Simulation summary

According to DFT (PBE), the (100) facet of Li3PS2Se2 [P-421m] (6.2 Å thick film) has a surface energy of 0.19 J/m2.

According to DFT (PBE), the (100) facet of BaHfTe3 [Pnma] (16.1 Å thick film) (remark: doubtful: it includes the strain energy of another functional's geometry) has a surface energy of 0.31 J/m2.

According to PW91, the (100) facet of tetragonal tin monophosphide (5.8 Å thick film) (remark: doubtful: it includes the strain energy of another functional's geometry) has a surface energy of 0.67 J/m2.

At the DFT (PBE) level, the (001) facet of huebnerite manganese tungstate (5.0 Å thick film) (remark: doubtful: it includes the strain energy of another functional's geometry) shows a surface energy of 0.73 J/m2.

According to DFT (PBEsol), the (010) surface of NiSb2 [Pnnm] (6.4 Å film) (remark: doubtful: it includes the strain energy of another functional's geometry) has a surface energy of 1.01 J/m2.

According to r2SCAN meta-GGA, the (110) facet of ordered Rb0.5Na0.5F [P4/mmm] (13.2 Å thick film) has a surface energy of 0.01 J/m2.

At the DFT (PBEsol) level, the (0001) facet of hexagonal potassium antimonide (16.0 Å thick film) shows a surface energy of 0.20 J/m2.

According to SevenNet-0 (machine-learned potential), the (11-20) surface of HfZr3 [P-6m2] (6.4 Å film) has a surface energy of 1.51 J/m2.

At the PET-OMAD-S (machine-learned potential) level, the (110) facet of Zr2OsCu [P4/mmm] (9.2 Å thick film) shows a surface energy of 1.66 J/m2.

According to DFT (PBEsol), the (001) facet of MoAlB MAB phase (6.2 Å thick film) has a surface energy of 3.06 J/m2.

According to DFT (PBE), the (11-20) facet of ordered GaP0.5Sb0.5 [P3m1] (6.2 Å thick film) has a surface energy of 0.41 J/m2.

According to DFT (PBE), the (111) surface of Cs2HfCl6 [Fm-3m] (17.8 Å film) (remark: doubtful: it includes the strain energy of another functional's geometry) has a surface energy of 0.03 J/m2.

At the DFT (PBE) level, the (10-10) surface of Co2NiSi6 [P-3m1] (13.1 Å film) (remark: doubtful: it includes the strain energy of another functional's geometry) shows a surface energy of 1.82 J/m2.

According to ADP (force field), the (111) surface of Ta3Cu [Pm-3m] (9.3 Å film) has a surface energy of 2.13 J/m2.

At the DFT (PBE) level, the (010) facet of BiSb3SeTe5 [Cm] (8.5 Å thick film) shows a surface energy of 0.23 J/m2.

According to MACE-MPA-0 (machine-learned potential), the (110) facet of ordered Ta0.5Nb0.5C [P4/mmm] (4.5 Å thick film) has a surface energy of 1.86 J/m2.